{"compound": "transition state of the gas-phase ligand exchange HfCl4 + SiH3N(CH3)2 → Hf(N(CH3)2)Cl3 + SiH3Cl", "system": "singlet path", "method": "ωB97X-D3(BJ)", "breaking Hf–Cl bond length [angstrom]": 2.70, "Mayer bond order of the breaking Hf–Cl bond": 0.36, "breaking Si–N bond length [angstrom]": 2.38, "Mayer bond order of the breaking Si–N bond": 0.30, "length of the developing hafnium–nitrogen bond [angstrom]": 2.07, "forming-bond Hf-N Mayer BO": 0.85}
{"compound": "gas-phase reaction W(NtBu)2Cl2 → W(NtBu)2Cl + Cl", "method": "PBE0-D3(BJ)", "bond dissociation energy at 298 K (as an enthalpy) [kJ/mol]": 442.6, "molar reaction entropy Δ_rS_m at 298 K and 1 bar [J/(mol K)]": 155}
{"compound": "reaction Ta(NH2)Cp(CO)* → Ta(NH2)(Cp)* + CO* on N-terminated ε-TaN(10-11)", "method": "RPBE//rev-vdW-DF2", "remark": "this method puts whole depositions too far uphill", "reaction energy relative to isolated adsorbed species, without coadsorbate interactions [eV]": 1.04}
{"compound": "clean AlAs(110)", "system": "band of the skeletal bend at C bonded to As and three C (mixed with the C-C stretch of CH3 bonded to C; rock of CH3 bonded to C; the highest in wavenumber of 3 such; 2 modes per cell) at the reacting site after the step AsH2C(CH3)3(g) → AsHC(CH3)3* + H* (at two bonded surface atoms (bare Al and bare As)), 1.4 nm² cell", "method": "rev-vdW-DF2", "remark": "not checked against measurements; the product may have lower forms", "IIR per cell (E ⊥ surface) [km/mol]": 0.8}
{"compound": "monoclinic zirconia", "system": "interstitial nitrogen atom, charge 0, spin 1/2, about C1 symmetry, nucleus: O with 1 N at 1.38 Å and 3 Zr at 2.18 to 2.35 Å, 1.38 Å from the atom with the most spin", "method": "HSE06", "remark": "this charge is never the stable one", "¹⁷O principal hyperfine coupling constant (smallest in magnitude) [MHz]": 14.2, "intermediate-magnitude principal value of the ¹⁷O hyperfine tensor [MHz]": 18.4, "¹⁷O A-tensor eigenvalue of largest magnitude [MHz]": -96.9, "A_iso^core(¹⁷O) [MHz]": 30.5}
{"compound": "TS2 for cleavage of the Si–N bond of Si(NHSiH3)F2–NHSiH3 (silicon nitride cluster model) by aqueous H3PO4", "system": "3 further explicit waters, etchant at 1 mol/L, associative path; at this point: 2 H transfers", "method": "ωB97M-V/SMD//B3LYP-D4", "Wiberg bond index (WBI) for the Si-N bond to the departing group": 0.64, "IAO-derived charge of the silicon center [e]": 1.89, "IAO charge on the leaving N [e]": -1.10}
{"compound": "gaseous benzotriazole", "system": "C atom (bonded to H and 2 C; C-C 1.38 to 1.41 Å; the lower in binding energy of 2 such), isolated molecule", "method": "r2SCAN ΔSCF on r2SCAN+rVV10 geometries", "C 1s BE (vs. E_vac, one-point calibration to experiment) [eV]": 290.48, "XPS chemical shift of C 1s vs. C bonded to 4 H in CH4(g) [eV]": -0.36, "initial-state term of ΔEB(C 1s) relative to C attached to 4 H in CH4 gas [eV]": 1.08, "final-state contribution to the C 1s core-level shift relative to C bonded to 4 H in gas-phase CH4 [eV]": -1.44}
{"compound": "Si–I bond cleavage in SiI* to form Si* and I* on Si-terminated IrSi(011) (axis convention b < a < c)", "method": "harmonic transition-state theory on optB88-vdW//rev-vdW-DF2", "remark": "the same calculation in rev-vdW-DF2 missed its lab check on barriers", "base-10 logarithm of the per-site reverse rate constant in s⁻¹ at 300 °C and unit coverages": 10.8}
{"compound": "gas-phase dissociative electron attachment e⁻ + PH2(iPr) → PH2 + iPr⁻", "method": "PBE0-D3(BJ)//ωB97X-D3(BJ)", "remark": "not checked against measurements", "Eth (thermochemical, 0 K) [eV]": 3.11}
{"compound": "indium arsenide", "space_group": "F-43m, No. 216", "system": "CTB on (111), a rotation twin, under 2% compressive biaxial strain in the plane", "method": "r2SCAN", "expansion normal to the fault plane [angstrom]": 0.002, "electron potential energy discontinuity at the fault, positive if higher on the cation-face side [eV]": 0.005}
{"compound": "bixbyite indium oxide", "space_group": "Ia-3, No. 206", "system": "oxygen self-interstitial, charge -1, spin 1/2, about C1 symmetry", "method": "HSE06", "remark": "this charge is never the stable one", "total spin-up minus spin-down population of the In atoms [electrons]": -0.02, "total spin-up minus spin-down population of the O atoms [electrons]": 1.02}
{"compound": "HCOOH adsorbed on Rh(211) precovered with 1.7 hfac per nm²", "system": "1.78 nm² cell, hfac: hexafluoroacetylacetonate", "method": "RPBE//rev-vdW-DF2", "remark": "the same calculation in rev-vdW-DF2 missed its lab check on clean surfaces; the search may have missed a lower arrangement of the layer", "surface binding energy of the adsorbate, Eb (negative if bound) [eV]": -0.33}